Computed values

Task: estimate the DFT (r2SCAN) result for SrY2O4 [Cmcm].
Answer: percent change in lattice parameter a per 1% change in volume 0.32, per cent change in b-axis length for a unit-cell volume change of 1 per cent 0.28 and percent change in lattice parameter c per 1% change in volume 0.40